{"compound": "Co1 Fe9 Mn1 Pt1", "space_group": "I4/mmm, tetragonal", "system": "I4/mmm ordering, 0% unlike pairs", "method": "PBEsol", "formation energy from the elements [eV/atom]": 0.01}
{"compound": "RhCo7", "space_group": "P-6m2", "method": "PET-OMat-S (machine-learned potential)", "formation energy from the elements [eV/atom]": 0.02}